Computed values

La₆P₅S [No. 12], Hf(La) center (site 2 of 2), substituted fraction x = 1/18 / SG4 (remark: doubtful: it includes the strain energy of another functional's geometry) / substitution energy: 1.2 eV